Simulation summary

At the r²SCAN level, zirconium impurity at the (11-24)[1-100] symmetric tilt boundary in hexagonal close-packed ruthenium (site of lowest segregation energy, one solute atom per 0.65 nm²) shows a shortest Zr-Ru distance from the solute of 2.81 Å, a Bader charge of the Zr solute of 1.62 e and a Voronoi volume of the Zr solute of 16.7 Å³.